Calculations on the neutral point defect O<sub>i</sub> in Ir<sub>6</sub>MoV (P-6m2) (supercell of 24 atoms) with HSE06 yield an electronic density of states near the Fermi level (within about 0.4 eV) of 0.381 states/eV per atom.

Calculations on a (001) film of InO<sub>4</sub>Ru (thickness ≈ 8 Å, indices referred to the ordered cell) with r²SCAN (remark: not the ground state) yield a maximum local spin moment of 1.938 μB.